Calculated properties

YTaN2O in Pmc21, (010) surface, 10.9 Å film | SevenNet-0 (machine-learned potential) | E_surf 0.9 J m⁻²
ordered Mg₀.₄Zn₀.₆S(100) in Imm2, 5.8-Å-thick slab | HSE06 hybrid DFT | E_surf 0.6 J m⁻²
RuPS(100) in P2₁/c, 16.0-Å-thick slab | r2SCAN meta-GGA | E_surf 1.3 J m⁻²
Rb2PdPtO4 in Amm2, (010) surface, 12.1 Å film | r2SCAN meta-GGA | E_surf 0.2 J m⁻²
Ni₂Y₂Te(112̄0) in P6̄m2, 8.0-Å-thick slab | HSE03 (remark: doubtful: it includes the strain energy of another functional's geometry) | E_surf 1.1 J m⁻²
CuPt-ordered InGaSb2 in R3m, (11-20) surface, 6.7 Å film | PET-OMAD-S (machine-learned potential) | E_surf 0.5 J m⁻²
In₂SrI₄(100) in C2/m, 12.2-Å-thick slab | r2SCAN meta-GGA | E_surf 0.0 J m⁻²
Pb4SnS3Se2 in Cm, (010) surface, 4.2 Å film | DFT (PBEsol) | E_surf 0.3 J m⁻²
Pb3SnS3Se in R3m, (11-20) surface, 10.4 Å film | DFT (PBEsol) (remark: doubtful: the cell's symmetry or starting geometry may have kept it from a lower structure) | E_surf 0.4 J m⁻²
CdO in P63/m, (0001) surface, 3.7 Å film | DFT (PBEsol) | E_surf 0.6 J m⁻²; vs lab value: CdO (Fm-3m): mean surface energy = 0.5 J/m² (rough surface enthalpy from heat of dissolution of powder, heat of solution calorimetry)
ZnCa₂NAs(100) in P2₁/m, 12.7-Å-thick slab | DFT (PBEsol) | E_surf 0.8 J m⁻²
SrMg2Ir2 in I4/mmm, (100) surface, 10.9 Å film | r2SCAN meta-GGA | E_surf 1.3 J m⁻²
CeCs₂Cl₆(111) in Fm3̄m, 18.3-Å-thick slab | r2SCAN meta-GGA | E_surf 0.1 J m⁻²
ordered Ga₀.₅Al₀.₅P(001) in P2/m, 19.4-Å-thick slab | HSE06 hybrid DFT | E_surf 0.4 J m⁻²
FeYF₆(100) in C2/m, 5.2-Å-thick slab | DFT-LDA (remark: doubtful: it includes the strain energy of another functional's geometry) | E_surf 0.9 J m⁻²
Li₂KAs(010) in Pmmn, 9.9-Å-thick slab | DFT-LDA | E_surf 0.5 J m⁻²
Ga₃Rh₂Ru(101̄0) in P3̄m1, 7.3-Å-thick slab | HSE06 hybrid DFT (remark: doubtful: it includes the strain energy of another functional's geometry) | E_surf 2.2 J m⁻²
ordered HfAs₀.₅P₀.₅(112̄0) in P6₃/mmc, 9.2-Å-thick slab | SCAN+rVV10 (remark: doubtful: it includes the strain energy of another functional's geometry) | E_surf 2.0 J m⁻²
Al₅ZnCo₄(110) in P4/mmm, 8.0-Å-thick slab | BEEF-vdW (remark: doubtful: it includes the strain energy of another functional's geometry) | E_surf 1.8 J m⁻²
GaAl4AsSb4 in R3m, (11-20) surface, 6.4 Å film | r2SCAN+D3(BJ) (remark: doubtful: it includes the strain energy of another functional's geometry) | E_surf 0.8 J m⁻²
ordered CaCuAs₀.₅Sb₀.₅(112̄0) in P6̄m2, 6.4-Å-thick slab | MACE-MPA-0 (machine-learned potential) | E_surf 0.9 J m⁻²
In₄HgAs₄Se(112̄0) in R3m, 6.5-Å-thick slab | PET-OMAD-S (machine-learned potential) | E_surf 0.5 J m⁻²
HPbOI(010) in Pnma, 6.3-Å-thick slab | r2SCAN+rVV10 (remark: doubtful: it includes the strain energy of another functional's geometry) | E_surf 0.4 J m⁻²
AlMo₄S₈(001) in I4̄m2, 4.8-Å-thick slab | SevenNet-l3i5 (machine-learned potential) | E_surf 0.5 J m⁻²